Simulation summary

compound, space group, method, remark, result
lanthanum vanadium nitride (La3V2N6), I4/mmm, r2SCAN meta-GGA, "metallic, and in good metals electrons carry most of the heat", "Wiedemann–Franz electronic thermal conductivity at 300 K 10.00 W m⁻¹ K⁻¹; mean sound velocity (Debye average) 4.02 km/s; highest acoustic velocity v_max over all propagation directions 7.39 km/s; slowest speed of sound in any crystal direction 2.98 km/s; characteristic acoustic impedance of the polycrystalline material 42.9 MRayl; κ_min (Cahill, 300 K) 1.12 W m⁻¹ K⁻¹"
titanium vanadium carbide (Ti2VC3), I4/mmm, r2SCAN meta-GGA, "metallic, and in good metals electrons carry most of the heat", "electronic thermal conductivity at 300 K from the Wiedemann–Franz law (PBEsol) 25.00 W m⁻¹ K⁻¹; mean sound velocity (Debye average) 6.95 km/s; highest acoustic velocity v_max over all propagation directions 10.57 km/s; slowest speed of sound in any crystal direction 6.07 km/s; characteristic acoustic impedance of the polycrystalline material 53.8 MRayl; κ_min (Cahill, 300 K) 1.71 W m⁻¹ K⁻¹"
NiAs-type TiSb, P63/mmc, GGA-PBE, "metallic, and in good metals electrons carry most of the heat", "Wiedemann–Franz estimate of the electron thermal conductivity in r2SCAN at 300 K 20.00 W m⁻¹ K⁻¹; mean sound velocity (Debye average) 2.85 km/s; highest acoustic velocity v_max over all propagation directions 5.55 km/s; slowest speed of sound in any crystal direction 2.01 km/s; characteristic acoustic impedance of the polycrystalline material 30.9 MRayl; κ_min (Cahill, 300 K) 0.67 W m⁻¹ K⁻¹"